Calculated properties

| Formula | Case | Functional | Remark | Shortest adsorbate–surface Mo–W distance (Mo of the adsorbate, W of the surface) [Å] | Shortest adsorbate–surface F–W distance (F of the adsorbate, W of the surface) [Å] | Height of the precursor Mo atom above the topmost heavy atom of the undisturbed layer [Å] | net molecular charge in the adsorbed state (Bader partitioning) [e] |
|---|---|---|---|---|---|---|---|
| pristine W(110) | MoF6 adsorbed on a full inhibitor layer of butanethiol (bound by BuSH → C4H9S* + ½ H2; 6.1 per nm²), less one molecule per cell,, 1.48 nm² supercell | r2SCAN+rVV10 | the inhibitors move aside, over an unknown barrier; the reference layer relaxed to a lower form | 2.84 | 2.05 | -4.5 | -2.17 |